DFT (PBEsol) gives GeSiS4 (space group I-4) an elastic constant C33 of 44.20 GPa, an elastic constant C44 of 28.74 GPa, a Poisson's ratio (Hill average) of 0.219, a longitudinal speed of sound in a polycrystal of 4.062 km/s, a transverse speed of sound in a polycrystal of 2.438 km/s and an elastic Debye temperature of 284.3 K.